Simulation summary

trirutile Bi₂MgO₆, (001) in-plane biaxial strain of +0.5%; r2SCAN (remark: doubtful: the gap is so narrow that the bands may be crossed or inverted); theoretical bandgap energy 0.1 eV; vs experiment: Bi2MgO6 (P42/mnm): band gap 1.8 eV (approximate, n-type conducting)
Bi2O2Te [I4/mmm], +3% uniaxial strain along [001], other dimensions held; TM; theoretical bandgap energy 0.0 eV
TiTa2Mo [P4/mmm]; HSE06; theoretical bandgap energy 0.0 eV
Ca₄CuZn [P4/mmm]; MS2; theoretical bandgap energy 0.0 eV
beta-lithium aluminide [Fd-3m]; HSE06; theoretical bandgap energy 0.0 eV; vs experiment: band gap 0 eV (NaTl type, metallic, no gap)
VPb2Cl6 [C2/m]; r2SCAN; theoretical bandgap energy 1.5 eV
ClI₅Ir₃P₃ [P31m]; HSE06+D3(BJ); theoretical bandgap energy 0.9 eV
ordered Hf₀.₂Zr₀.₈S₀.₆Se₁.₄ [P3m1]; HSE06+D3(BJ); theoretical bandgap energy 1.0 eV